Sc10Sb3As3 (space group P-62m, #189), Sn replacing As, substituted fraction x = 1/6; r2SCAN meta-GGA; a-axis lattice constant: 8.230 Å; c-axis length: 5.855 Å; average distance from the dopant site to its 11 nearest neighbors: 3.092 Å; volume change per atom: 1.551 %
BaRu2O6 (space group P-31m), Cl substituting for O, 16.7% Cl; r2SCAN meta-GGA; a-axis lattice constant: 5.448 Å; c-axis length: 5.660 Å; average distance from the dopant site to its 2 nearest neighbors: 2.529 Å; volume change per atom: 7.899 %
alpha-Sn, Te substitutional, substituted fraction x = 1/32; r2SCAN meta-GGA; a-axis lattice constant: 6.607 Å; average distance from the dopant site to its 4 nearest neighbors: 3.006 Å; volume change per atom: 1.835 %
NaP4N7 (space group C2/c); HSE06 hybrid DFT; a-axis lattice constant: 12.34 Å; b: 8.535 Å; c-axis length: 5.142 Å